Simulation summary

c-Si, substitutional N adjacent to substitutional Sn, charge 0, spin 1/2, about C3v symmetry, nucleus: Si with 4 Si at 2.35 to 2.36 Å, 6.0 Å from the atom with the most spin, mean of 3 alike
functional: PBEsol on HSE06 geometries
remark: the isotropic part lacks core polarization
isotropic hyperfine interaction with the ²⁹Si nucleus: -19.2 MHz
anisotropic HF interaction constant b for ²⁹Si (defined by A∥ = a + 2b): -1.37 MHz

beta-N4Si3 (P63/m), interstitial Fe, charge +1, spin 3/2, about S6 symmetry, nucleus: Si with 4 N at 1.72 to 1.76 Å, 3.47 Å from the atom with the most spin, mean of 6 alike
functional: DFT-HSE06
remark: the isotropic part lacks core polarization
isotropic hyperfine interaction with the ²⁹Si nucleus: 0.91 MHz
anisotropic HF interaction constant b for ²⁹Si (defined by A∥ = a + 2b): -0.35 MHz

4H-SiC (P63mc), B on C's site, 4H polytype, charge 0, spin 1/2, on the quasi-cubic site of C, about C1 symmetry, nucleus: Si with 3 C at 1.87 to 1.91 Å and 1 B at 1.97 Å, 1.97 Å from the atom with the most spin
functional: DFT-HSE06
remark: the isotropic part lacks core polarization
isotropic hyperfine interaction with the ²⁹Si nucleus: -13.9 MHz
anisotropic HF interaction constant b for ²⁹Si (defined by A∥ = a + 2b): -15.8 MHz

alpha-quartz O2Si (P3221), substitutional B impurity at the Si site, charge +1, spin 1, about C2 symmetry, nucleus: Si with 4 O at 1.59 to 1.69 Å, 1.69 Å from the atom with the most spin, mean of 2 alike
functional: r2SCAN on HSE06 geometries
remark: a lower, rearranged state exists; HSE06, which gave the structure, may spread the hole too far; the isotropic part lacks core polarization
isotropic hyperfine interaction with the ²⁹Si nucleus: 11.1 MHz
anisotropic HF interaction constant b for ²⁹Si (defined by A∥ = a + 2b): -0.29 MHz